Ag2Al [P-62m] was studied in r2SCAN-L, where its theoretical band gap E$_g$ equals 0.00 eV. Within r2SCAN+SOC, the (001) surface of Ca8Mg2Rh [C2/m] (13.4 Å film) is found to have a density of states within about 0.2 eV of the Fermi energy of 0.898 states/eV per atom. Ag$_3$Y$_3$Si$_2$Ge (10$\bar{1}$0) [P$\bar{6}$2m, no. 189] (film 18.1 angstroms in thickness) was studied in r2SCAN, where its average nearest-neighbor distance equals 2.753 Å, its distance between the top and bottom atomic planes of the slab equals 17.16 Å and its shortest nearest-neighbor distance equals 2.644 Å. Ti$_\text{V}$ in NiPtRuV [Pmmm, no. 47] (1-in-8 replacement) was studied in PET-OMat-S (machine-learned potential), where its ΔE$_{sub}$ equals -1.11 eV. V$_\text{P}^{×}$ (site 2 of 8) in AlGa$_4$In$_3$P$_8$ [Pm, no. 6] (supercell size: 32 atoms) was studied in PBEsol (remark: doubtful: the moment doesn't fit the electron count, so bands are partly filled on this k-mesh), where its net spin magnetisation per cell equals 0.526 μ_B and its largest single-site spin moment (m$_{max}$) equals 0.066 μ_B. The (110) surface of LaYPdCu [F-43m] (7.5 Å film) was studied in r2SCAN+SOC (remark: doubtful: it includes the strain energy of another functional's geometry), where its surface formation energy equals 0.95 J/m2. Within LDA, In$_\text{Cd}$ (next to 3 S and 1 Te) in Zn$_4$Cd$_2$S$_3$Te$_3$ [P3m1, no. 156] (1-in-8 replacement) (remark: doubtful: the moment doesn't fit the electron count, so bands are partly filled on this k-mesh) is found to have a net spin magnetisation per cell of 0.609 μ_B and a largest single-site spin moment (m$_{max}$) of 0.182 μ_B. Within PBEsol, RuTlF6 [R-3m] (remark: doubtful: two programs disagree under PBEsol) is found to have a lowest zone-center optical phonon frequency (negative if imaginary) of -27.54 cm-1. GaCo$_6$Ta [P4/mmm, no. 123] was studied in r2SCAN, where its magnetization M equals 0.73 Bohr magnetons per atom. Within r2SCAN, Sc$_4$AsSe$_4$ [I4/m, no. 87] is found to have a density of states within about 0.2 eV of the Fermi energy of 0.316 states/eV per atom. Within LDA, Bi$_\text{Mo}$ (next to 5 S and 1 Se) in V$_2$Mo$_2$S$_7$Se [P1, no. 1] (1-in-4 replacement) is found to have a density of states within about 0.4 eV of the Fermi energy of 0.513 states/eV per atom. GeSi$_3$ [P31m, no. 157] was studied in MN12-L, where its theoretical largest spacing between adjacent energy levels near the Fermi level equals 0.631 eV and its theoretical electronic gap between occupied and empty levels equals 0.631 eV.